First-principles data

* HfS₂ (P-3m1, No. 164), 1T polytype, in shear on (0001) along [1-100], other stresses relaxed: r2SCAN+rVV10 (remark: the indices depend on the axes' setting, which may be turned 180° about c from the usual one) gap between the layers (at 0% shear strain) 3.000 Å, gap between the layers (at 1.4% shear strain) 3.001 Å, gap between the layers (at 3.5% shear strain) 3.013 Å, gap between the layers (at 5.2% shear strain) 3.027 Å, gap between the layers (at 6.1% shear strain) 3.036 Å, gap between the layers (at 7% shear strain) 3.045 Å